{"formula": "SiO2(101) (α-cristobalite, 4.9 single silanols/nm²)", "case": "band of the rock of CH3 bonded to Ga (the lower in wavenumber of 2 such; 2 modes per cell) at the reacting site after the step Hf-O-H* + GaMe3 → Hf-O-GaMe2* + CH4 (earlier: HfCl4 binds at O-H and loses Cl as HCl, then H2O replaces the grafted group's Cl with OH, releasing HCl (three times)), lateral cell size 1.6 nm²", "xc": "r2SCAN+rVV10", "remark": "such values missed their lab check in r2SCAN+rVV10; the product may have lower forms", "minimum harmonic wavenumber among the band's modes [cm⁻¹]": 677, "harmonic wave number of the uppermost mode in the band [cm⁻¹]": 706, "harmonic wavenumber for polarization perpendicular to the surface [cm⁻¹]": 706, "harmonic vibrational frequency (E ∥ surface) [cm⁻¹]": 688}